Computed values

Rh<sub>3</sub>Ni (space group No. 47), Rh<sub>Ni</sub><sup>0</sup>, 32-atom cell, Rh-rich by MACE-MPA-0 (machine-learned potential) (remark: doubtful: the cells may differ in a second way, such as a distortion that only some of them made, so their differences needn't come from the stated change) -> formation energy E<sub>f</sub> 0.07 eV
Mg<sub>2</sub>ScBiO<sub>6</sub> (space group No. 146), Y<sub>Sc</sub>, 1 in 7 by DFT-HSE06 (remark: doubtful: it includes the strain energy of another functional's geometry) -> energy of substitution 0.25 eV
Al3GaInP5 (11-20) (space group R3m, #160), 7.8 Å slab by HSE03 -> calculated direct band gap 2.132 eV
BaPdSi(001) surface (space group No. 198), 6.6 Å film by DFT-r2SCAN -> N(E) within ~0.2 eV of E<sub>F</sub> 0.512 states/eV per atom
MgSi<sub>2</sub>O<sub>5</sub>(001) surface (space group No. 63), 9.6 Å film by r²SCAN+D3(BJ)-ATM -> calculated direct band gap 4.204 eV
TaPtSe2Te2 (space group P-3m1) by HSE12s -> N(E) within ~0.4 eV of E<sub>F</sub> 0.294 states/eV per atom
iron monosilicide (FeSi), slab cut parallel to the (110) plane, about 14 Å thick, with Os for the outermost Fe by DFT-HSE06 -> N(E) within ~0.2 eV of E<sub>F</sub> 0.175 states/eV per atom
HfP<sub>2</sub>O<sub>6</sub>ClF (space group No. 156) by HSE06+D3 -> electron band mass 1.02 mₑ
Hf<sub>2</sub>PdSi<sub>2</sub> (space group No. 12) by rev-vdW-DF2 -> N(E) within ~0.2 eV of E<sub>F</sub> 0.390 states/eV per atom
orthorhombic strontium hafnate (space group No. 62), Ba<sub>Sr</sub>, 1 in 8 by DFT-r2SCAN -> lattice parameter a 5.810 angstrom, unit-cell edge length b 8.188 angstrom, lattice constant c 5.796 angstrom, mean dopant–neighbour distance over the 8 closest atoms 2.808 angstrom, atomic volume change ΔΩ/Ω<sub>0</sub> 0.974 %
Sc<sub>3</sub>InO<sub>2</sub> (space group No. 59), V<sub>O</sub><sup>0</sup>, 24-atom cell by DFT-HSE06 -> N(E) within ~0.4 eV of E<sub>F</sub> 0.299 states/eV per atom
HfTi3Ta4Cr4 (space group P2/m) by DFT-r2SCAN -> mean bond length at the Ti site for 12-fold coordination 2.766 angstrom, mean bond length at the Hf site for 12-fold coordination 2.805 angstrom
NiCu<sub>5</sub>Al<sub>6</sub> (space group No. 65), V<sub>Cu</sub><sup>0</sup> (site 2 of 3), 36-atom cell by DFT-r2SCAN -> N(E) within ~0.4 eV of E<sub>F</sub> 0.206 states/eV per atom
barium indate (Ba<sub>2</sub>In<sub>2</sub>O<sub>5</sub>) (space group No. 25), V<sub>O</sub><sup>0</sup> (site 2 of 4), 36-atom cell, from the pure elements by DFT-PBEsol -> formation energy E<sub>f</sub> 3.35 eV
ScBi<sub>2</sub>SbSe<sub>6</sub> (space group No. 8), 2D sheet, 2 layers by DFT-r2SCAN (remark: doubtful) -> VBM depth below vacuum 5.88 eV
Pt<sub>2</sub>NiAl<sub>4</sub>(10-10) surface (space group No. 166), 6.0 Å film by SevenNet-0 (machine-learned potential) -> surface energy 1.32 J/m^2
WMoRu<sub>6</sub> (space group No. 164) by PET-OMAD-S (machine-learned potential) -> elastic modulus C<sub>44</sub> 127.5 GPa, ν<sub>H</sub> 0.299, longitudinal sound speed in the polycrystalline material 6.074 km/s, transverse elastic wave velocity in the polycrystal 3.252 km/s, Debye temperature from elastic constants 450.7 K
Sr2Cu4GeAs3 (space group P-4m2), neutral N interstitial, 30-atom cell by optB88-vdW -> N(E) within ~0.4 eV of E<sub>F</sub> 0.314 states/eV per atom
Hf<sub>2</sub>ZrNbN<sub>4</sub>(100) surface (space group No. 119), 11.2 Å film by DFT-r2SCAN -> N(E) within ~0.2 eV of E<sub>F</sub> 0.343 states/eV per atom
WSiO<sub>4</sub> (space group No. 119) by SOGGA11 -> average volume per atom 10.9 A^3/atom
PtNi2Ge4 (space group R-3m) by DFT-PBEsol -> N(E) within ~0.2 eV of E<sub>F</sub> 0.335 states/eV per atom
Hf2SnS4Se2 (space group P3m1), neutral S vacancy (site 3 of 4), 36-atom cell, from the pure elements by HSE06+D3(BJ) (remark: doubtful: it includes the strain energy of another functional's geometry) -> formation energy E<sub>f</sub> 2.17 eV
MgMnPd<sub>14</sub> (space group No. 123), V<sub>Pd</sub><sup>0</sup> (site 1 of 5), 32-atom cell by OFR2 -> N(E) within ~0.4 eV of E<sub>F</sub> 1.163 states/eV per atom, spin polarization near the Fermi level -2.08 %, maximum spin magnetic moment on a single atom 4.054 Bohr magnetons
Ti2TaAl3 (space group Cmmm) by optPBE-vdW -> N(E) within ~0.4 eV of E<sub>F</sub> 0.682 states/eV per atom